Calculated properties

Task: estimate the r2SCAN result for Y6N3SeS2 (space group C2/m).
Answer: electrons per atom (filled shells, S 3p) 4.7 and band centre from the Fermi level (filled shells, S 3p) -4.91 eV

Q: What does r2SCAN+rVV10 give for TlSmTe2 (space group R-3m)?
A: The electrons per atom (filled shells, Te 5p) is 4.5 and the band centre from the valence band top (filled shells, Te 5p) is -2.64 eV.

Q: What does r2SCAN+U give for KBaUO4 (space group I4mm)?
A: The electrons per atom (filled shells, U 5f) is 2.6, the band centre from the valence band top (filled shells, U 5f) is -1.59 eV, the electrons per atom (filled shells, O 2p) is 4.8 and the band centre from the valence band top (filled shells, O 2p) is -2.91 eV.

Task: estimate the r2SCAN result for Y2Fe5Ni3B2 (space group P6mm).
Answer: electrons per atom (filled shells, B 2p) 2.8 and band centre from the Fermi level (filled shells, B 2p) -3.90 eV

Q: What does r2SCAN+rVV10 give for KLiPtCl6 (space group P312)?
A: The electrons per atom (filled shells, K 3p) is 6.0, the band centre from the valence band top (filled shells, K 3p) is -11.60 eV, the electrons per atom (filled shells, Pt 5d) is 8.0, the band centre from the valence band top (filled shells, Pt 5d) is -3.34 eV, the electrons per atom (filled shells, Cl 3p) is 5.4 and the band centre from the valence band top (filled shells, Cl 3p) is -1.74 eV.

Q: What does r2SCAN give for FeIr (space group I41/amd)?
A: The electrons per atom (filled shells, Fe 3d) is 6.6, the band centre from the Fermi level (filled shells, Fe 3d) is -3.36 eV, the electrons per atom (filled shells, Ir 5d) is 8.0 and the band centre from the Fermi level (filled shells, Ir 5d) is -3.56 eV.

Task: estimate the r2SCAN result for Sr2Pd6In (space group C2/m).
Answer: electrons per atom (filled shells, Pd 4d) 9.5, band centre from the Fermi level (filled shells, Pd 4d) -2.38 eV, electrons per atom (filled shells, In 5s) 1.3, band centre from the Fermi level (filled shells, In 5s) -5.92 eV, electrons per atom (filled shells, In 5p) 2.1 and band centre from the Fermi level (filled shells, In 5p) -2.71 eV

Task: estimate the r2SCAN result for Zr2Nb3Si4 (space group P21/c).
Answer: electrons per atom (filled shells, Zr 4d) 3.2, band centre from the Fermi level (filled shells, Zr 4d) -2.64 eV, electrons per atom (filled shells, Nb 4d) 4.5, band centre from the Fermi level (filled shells, Nb 4d) -2.82 eV, electrons per atom (filled shells, Si 3p) 2.8 and band centre from the Fermi level (filled shells, Si 3p) -3.78 eV

Q: What does r2SCAN+U+rVV10 give for Mn3VBr8 (space group R-3m)?
A: The electrons per atom (filled shells, Mn 3d) is 5.2, the band centre from the valence band top (filled shells, Mn 3d) is -3.90 eV, the electrons per atom (filled shells, V 3d) is 3.7, the band centre from the valence band top (filled shells, V 3d) is -0.69 eV, the electrons per atom (filled shells, Br 4p) is 5.5 and the band centre from the valence band top (filled shells, Br 4p) is -2.96 eV.

Q: What does r2SCAN give for La3NpO8 (space group Cmcm)?
A: The electrons per atom (filled shells, Np 5f) is 3.5, the band centre from the valence band top (filled shells, Np 5f) is -2.19 eV, the electrons per atom (filled shells, O 2p) is 4.6 and the band centre from the valence band top (filled shells, O 2p) is -1.90 eV.

Task: estimate the r2SCAN+U result for Cs4UGe8O20 (space group P21/c).
Answer: electrons per atom (filled shells, Ge 4s) 0.5, band centre from the valence band top (filled shells, Ge 4s) -9.60 eV, electrons per atom (filled shells, Ge 4p) 1.0, band centre from the valence band top (filled shells, Ge 4p) -6.46 eV, electrons per atom (filled shells, O 2p) 5.0 and band centre from the valence band top (filled shells, O 2p) -4.65 eV

Q: What does r2SCAN give for SrLa2Ag6 (space group P6/mmm)?
A: The electrons per atom (filled shells, La 5d) is 2.3, the band centre from the Fermi level (filled shells, La 5d) is -2.03 eV, the electrons per atom (filled shells, La 4f) is 0.1, the band centre from the Fermi level (filled shells, La 4f) is -1.87 eV, the electrons per atom (filled shells, Ag 4d) is 9.8 and the band centre from the Fermi level (filled shells, Ag 4d) is -5.04 eV.

Task: estimate the r2SCAN+rVV10 result for Y4SnSb2 (space group I-42d).
Answer: electrons per atom (filled shells, Sb 5s) 1.5, band centre from the Fermi level (filled shells, Sb 5s) -9.90 eV, electrons per atom (filled shells, Sb 5p) 3.8 and band centre from the Fermi level (filled shells, Sb 5p) -3.12 eV

Q: What does r2SCAN give for V12WGe3 (space group Pmmm)?
A: The electrons per atom (filled shells, V 3d) is 4.0, the band centre from the Fermi level (filled shells, V 3d) is -1.55 eV, the electrons per atom (filled shells, W 5d) is 5.1, the band centre from the Fermi level (filled shells, W 5d) is -2.43 eV, the electrons per atom (filled shells, Ge 4s) is 1.3 and the band centre from the Fermi level (filled shells, Ge 4s) is -9.64 eV.

Q: What does r2SCAN+rVV10 give for C12H12Cl4Cu2N6 (space group C2/c)?
A: The electrons per atom (filled shells, H 1s) is 0.6, the band centre from the valence band top (filled shells, H 1s) is -6.85 eV, the electrons per atom (filled shells, Cl 3p) is 5.6 and the band centre from the valence band top (filled shells, Cl 3p) is -2.01 eV.

Q: What does r2SCAN give for NbVW14 (space group Cmmm)?
A: The electrons per atom (filled shells, Nb 4d) is 4.3, the band centre from the Fermi level (filled shells, Nb 4d) is -2.72 eV, the electrons per atom (filled shells, V 3d) is 3.8, the band centre from the Fermi level (filled shells, V 3d) is -1.87 eV, the electrons per atom (filled shells, W 5d) is 4.9 and the band centre from the Fermi level (filled shells, W 5d) is -3.01 eV.

Q: What does r2SCAN give for ScZn5 (space group P6/mmm)?
A: The electrons per atom (filled shells, Sc 3d) is 2.3, the band centre from the Fermi level (filled shells, Sc 3d) is -1.64 eV, the electrons per atom (filled shells, Zn 3d) is 10 and the band centre from the Fermi level (filled shells, Zn 3d) is -7.86 eV.

Task: estimate the r2SCAN result for RbAsIF3 (space group P-1).
Answer: electrons per atom (filled shells, I 5p) 5.5, band centre from the valence band top (filled shells, I 5p) -0.73 eV, electrons per atom (filled shells, F 2p) 5.6 and band centre from the valence band top (filled shells, F 2p) -5.24 eV

Task: estimate the r2SCAN+U result for CsV4Se8O24Cl (space group I4).
Answer: electrons per atom (filled shells, Cl 3p) 5.6, band centre from the valence band top (filled shells, Cl 3p) -1.63 eV, electrons per atom (filled shells, O 2p) 4.7 and band centre from the valence band top (filled shells, O 2p) -3.81 eV

Q: What does r2SCAN+U give for Tl2UI4Br2 (space group C2/m)?
A: The electrons per atom (filled shells, Tl 6s) is 2.0, the band centre from the valence band top (filled shells, Tl 6s) is -4.14 eV, the electrons per atom (filled shells, Tl 6p) is 0.8, the electrons per atom (filled shells, U 6d) is 2.3, the electrons per atom (filled shells, U 5f) is 2.8 and the band centre from the valence band top (filled shells, U 5f) is -0.72 eV.

Q: What does r2SCAN+U+rVV10 give for Co2PuBr8 (space group C2/m)?
A: The electrons per atom (filled shells, Co 3d) is 7.3, the band centre from the valence band top (filled shells, Co 3d) is -3.62 eV, the electrons per atom (filled shells, Pu 6d) is 2.3, the electrons per atom (filled shells, Pu 5f) is 5.0, the band centre from the valence band top (filled shells, Pu 5f) is -1.67 eV and the electrons per atom (filled shells, Br 4p) is 5.3.

Q: What does r2SCAN give for Li8CeS6 (space group R-3)?
A: The electrons per atom (filled shells, Ce 5d) is 2.2, the electrons per atom (filled shells, Ce 4f) is 1.0, the band centre from the valence band top (filled shells, Ce 4f) is -0.55 eV, the electrons per atom (filled shells, S 3p) is 5.1 and the band centre from the valence band top (filled shells, S 3p) is -1.17 eV.

Task: estimate the r2SCAN+U result for Sc2V3O8 (space group P-1).
Answer: electrons per atom (filled shells, Sc 3d) 1.1, band centre from the valence band top (filled shells, Sc 3d) -4.63 eV, electrons per atom (filled shells, V 3d) 3.1, band centre from the valence band top (filled shells, V 3d) -2.92 eV, electrons per atom (filled shells, O 2p) 5.0 and band centre from the valence band top (filled shells, O 2p) -4.26 eV

Task: estimate the r2SCAN result for Ca6CuZn5 (space group Cmmm).
Answer: electrons per atom (filled shells, Cu 3d) 9.9, band centre from the Fermi level (filled shells, Cu 3d) -2.62 eV, electrons per atom (filled shells, Zn 3d) 10 and band centre from the Fermi level (filled shells, Zn 3d) -7.17 eV